Computed values

rock-salt NV (#225) was studied in GFN1-xTB (tight binding) (remark: without LO-TO splitting), where its top optical phonon equals 351 cm-1.